First-principles data

Task: estimate the r2SCAN+rVV10 result for CH4 adsorbed on amorphous SiO2 with 2.1 OSiMe3 and 2.1 OH per nm² (coverage 0.69 per nm², intact) (remark: one small patch, and a learned potential made the glass; the surface is metastable, as it has a lower form).
Answer: surface deformation energy 0.02 eV, molecular deformation energy on adsorption 0.00 eV, interaction energy of adsorbate and substrate frozen in their adsorbed geometries -0.21 eV, nonlocal correlation contribution to the adsorption energy (dispersion) -0.13 eV, adsorption-induced change in zero-point energy 0.04 eV and highest normal-mode wavenumber of the adsorbate in the harmonic approximation 3147 1/cm